* orthorhombic TiTaO4 (space group Cmm2, no. 35): r²SCAN+U shifted to the HSE06 gap refractive index at 589 nm (along a) 1.81, refractive index at 589 nm (along b) 2.20, refractive index at 589 nm (along c) 2.34
* monoclinic Hf2TiNi2Pd2P4 (space group Pm, no. 6): DFT-r2SCAN resistivity times mean free path along worst axis 203 ×10⁻¹⁶ Ω m²
* monoclinic Y6Cu2N (space group P2_1/c, no. 14): DFT-r2SCAN volume 24 Å³ per atom
* C26H31N3O6 (space group P1): r²SCAN+rVV10 energy of formation -0.2 eV per atom
* monoclinic Sr3Cu4Si2 (space group C2/m, no. 12): DFT-r2SCAN absorption of a small sphere in water (400 to 700 nm) 25 μm²/μm³, absorption of a small sphere in water (700 to 1350 nm) 5.5 μm²/μm³
* tetragonal Cs4Mg3Cl10 (space group I4/mmm, no. 139): r²SCAN+rVV10 volume 28 Å³ per atom
* tetragonal CrCo2Ni (space group P4/mmm, no. 123): DFT-r2SCAN reflectance (450 nm) 69 %, reflectance (550 nm) 70 %, reflectance (633 nm) 67 %, reflectance (650 nm) 66 %
* orthorhombic La2Pt8Sb (space group Amm2, no. 38): DFT-r2SCAN shear modulus 41.7 GPa, Young's modulus 115 GPa, Poisson ratio 0.38, density 14.9 g/cm³, hydrostatic bulk modulus 156 GPa, universal anisotropy index 1.0
* rhombohedral Mn3CrS6 (space group R-3, no. 148): DFT-r2SCAN (remark: metallic, and in good metals electrons carry most of the heat) bulk over shear modulus 2.30, longitudinal sound speed 5.13 km/s, transverse sound speed 2.69 km/s, mean sound speed 3.01 km/s, Debye temperature 340 K, minimum lattice thermal conductivity 0.84 W/(m K)
* rhombohedral Ca3Ni6GaB2 (space group R-3m, no. 166): DFT-r2SCAN absorption of a small sphere in water (400 to 700 nm) 24 μm²/μm³, absorption of a small sphere in water (700 to 1350 nm) 5.9 μm²/μm³
* rhombohedral Hf2MoAl3 (space group R-3m, no. 166): DFT-r2SCAN reflectance (450 nm) 49 %, reflectance (550 nm) 49 %, reflectance (633 nm) 53 %, reflectance (650 nm) 53 %
* Y4SnGeTe2 (space group I-4m2): r²SCAN+rVV10 energy of formation -1.3 eV per atom
* orthorhombic MnNi6Zn5 (space group Cmmm, no. 65): DFT-r2SCAN states at the Fermi level per eV per atom of its element (Mn 3d) 0.21, states at the Fermi level per eV per atom of its element (Ni 3d) 0.31, states at the Fermi level per eV per atom of its element (Zn 3d) 0.009
* rhombohedral Y4MgZn2Al (space group R-3m, no. 166): DFT-r2SCAN volume 24 Å³ per atom
* monoclinic Au2SbF8 (space group C2/m, no. 12): r²SCAN+rVV10 interband ε2 (0.5 eV) 0.00, interband ε2 (0.75 eV) 0.00, interband ε2 (1 eV) 0.01, interband ε2 (1.25 eV) 0.25, interband ε2 (1.5 eV) 0.24, interband ε2 (2 eV) 0.26
* Ti6Rh7Al16 (space group Fm-3m): DFT-r2SCAN field gradient Vzz (Ti) 3.87 ×10²¹ V/m², field gradient's asymmetry (Ti) 0.00, quadrupole coupling size (Ti) 23.1 MHz, highest NQR line (Ti) 4.95 MHz
* tetragonal Y2RhIr3Ga4 (space group P-4m2, no. 115): DFT-r2SCAN volume 18 Å³ per atom
* Rb2Sb4S7 (space group P-1): r²SCAN+rVV10 bulk modulus 18 GPa
* InHfTe2 (space group R3m): r²SCAN+rVV10 colour CIELAB (L*) 66, colour CIELAB (a*) 7, colour CIELAB (b*) 1, colour CIELAB (C*) 7
* CsLaI4 (space group Cmc21): r²SCAN+rVV10 energy of formation -1.7 eV per atom
* D022 VPd3 (space group I4/mmm): DFT-r2SCAN width of hyperbolic range 0.00 eV, mean interband ε2 from 800 to 2500 nm 62
* hexagonal Y3RhSn3Ge2 (space group P-62m, no. 189): DFT-HSE06 theoretical band gap 0.0 eV
* rhombohedral Ni2Pt3 (space group R-3m, no. 166): DFT-r2SCAN sizes of spin moments (with spin-orbit coupling, Ni) 1.09 μB, sizes of spin moments (with spin-orbit coupling, Pt) 0.20 μB
* tetragonal TaNiRhCu (space group I-4m2, no. 119): DFT-r2SCAN quadrupole coupling size (Cu) 17.8 MHz, highest NQR line (Cu) 8.92 MHz